Simulation summary

r2SCAN+rVV10 on rescaled rev-vdW-DF2 geometries gives Co/Si-terminated CoSi(100) with one Co atom 3.0 Å below the surface replaced by S (sulfur relaxes away from the ideal site) (remark: the same calculation in rev-vdW-DF2 missed its lab check on pure metals; the slab may have a lower magnetic state) an energy change on moving the impurity to this site from an equivalent site 4.3 Å below the surface of -1.00 eV.
PBEsol on r2SCAN geometries gives Ti on Cu's site at the extrinsic stacking fault on (111) in Cu [Fm-3m] (remark: not checked against measurements) a segregation energy at the site closest to the fault plane (negative = bound) of -0.030 eV.
PBEsol on r2SCAN geometries gives molybdenum on an aluminum site at an antiphase domain boundary lying on (112) in AlRu [No. 221] (shift vector 1/2[11-1], laterally offset from the ideal fault structure) (remark: not checked against measurements; may be too low, as whole planes slid) a segregation energy at the site closest to the fault plane (negative = bound) of 0.020 eV.
RPBE on r2SCAN geometries gives copper on an iridium site at an antiphase domain boundary lying on (110) in AlIr [No. 221] (shift vector 1/2[1-11], laterally offset from the ideal fault structure) (remark: not checked against measurements; the reference site may not be converged) a segregation energy at the site closest to the fault plane (negative = bound) of -0.418 eV.